compound; space group; method; result
tetragonal Ba2Sr2In2N; I41/amd; r2SCAN meta-GGA; "5p orbital population per Ba atom (occupied states) 5.9; normalized first moment of the occupied Ba 5p projected density of states about E_F -13.63 eV; 5s orbital population per In atom (occupied states) 1.6; normalized first moment of the occupied In 5s projected density of states about E_F -4.90 eV; 5p orbital population per In atom (occupied states) 2.8; normalized first moment of the occupied In 5p projected density of states about E_F -0.84 eV"
tetragonal Nb4W3Mn; P4/mmm; r2SCAN meta-GGA; "average net Bader charge per Nb atom 0.64 e; average net Bader charge per W atom -0.72 e; average net Bader charge per Mn atom -0.42 e"